CuRuF6 (P-1) by r²SCAN+U => average Bader charge of Cu 1.47 e, average Bader charge of Ru 2.25 e, average Bader charge of F -0.62 e
monoclinic Ni2S (C2/c, No. 15) by r2SCAN meta-GGA => CIELAB lightness L* 77, CIELAB a* -3, b* coordinate in CIELAB colour space 6, C* (CIELAB color) 7
cubic UCo (I2_13, No. 199) by r2SCAN meta-GGA => stiffness coefficient c11 390 GPa, stiffness coefficient c12 122 GPa, stiffness coefficient c44 45.6 GPa
monoclinic AsS2 (C2/m, No. 12) by r²SCAN+rVV10 => cell volume per atom 22 Å3/atom